Computed values

Mn2FeRh3 (P-3m1), (10-13) surface by r²SCAN -> surface energy 2.31 J/m²
CsVO₂ (P2₁2₁2₁) by r2SCAN+U -> largest atomic moment 1.36 μB, magnetisation 0.00 T, lead of parallel spins over the best other order -15 meV per magnetic atom
Zr4BN (Cmmm), dilute Cu solute by r²SCAN -> heat of solution of Cu 1.20 eV, heat of solution of Cu at saturation 1.80 eV, change of volume by one atom of Cu 10.3 Å³, excess of the heat at saturation over that from the element 0.60 eV
Ba₃Nb₂O₇(O₂) (Cm), (112̄) facet by r²SCAN -> surface energy 0.58 J/m²
Y₂ThSiON₄ (I4/mcm) by G₀W₀@r2SCAN, before the exciton -> calculated band gap by G0W0, before the exciton 3.37 eV
praseodymium gallate (R3̄c) by r2SCAN+U -> volume 11.6 Å³ per atom
hafnium diantimonide(001) surface (C2/m) by r2SCAN+rVV10 -> surface energy 0.46 J/m²
W₂As₄Te₃Se (R3m) by optB86b-vdW -> volume 24.6 Å³ per atom
ordered GeTe₀.₈S₀.₂ (Imm2) by r2SCAN+rVV10 -> net magnetic moment 0.00 μB per atom
As₂TeSe₂ (C2/m) by r2SCAN+rVV10 -> density 5.53 g/cm³, energy above competing phases 1 meV/atom, cohesive energy 2.89 eV/atom
Fe₆CoAl (P4/mmm) by r²SCAN -> volume 11.8 Å³ per atom
K3Cu2Au11 (C2/m) by r²SCAN -> formation energy -0.23 eV per atom
magnesium orthovanadate (P4₃32), ion: Cu, by: interstitial, directions: 1 by r2SCAN+U (on a learned potential's structures, which DFT didn't relax again where its forces were small, with any size correction from that potential's own relaxations) -> migration barrier for interstitial Cu along the easiest path 2.45 eV
orthorhombic dimanganese boride(133) surface (Fddd) by r²SCAN -> surface energy 2.54 J/m²
inverse spinel nickel ferrite (Imma) by r²SCAN -> volume 10.2 Å³ per atom
SrLaAlGeO₆ (F4̄3m) by HSE06 -> volume 10.9 Å³ per atom